{"formula": "wz-AlN:Li,Si with 4.17% Li and 8.33% Si as percentages of all cation sites", "case": "zero stress, single Al₄₂Si₄Li₂N₄₈ SQS, lowest-energy unconstrained switching path found, 48 f.u. reversed", "xc": "HSE06 on r2SCAN+rVV10 geometries", "remark": "not checked against measurements", "ferroelectric switching barrier [meV per formula unit]": 82.9}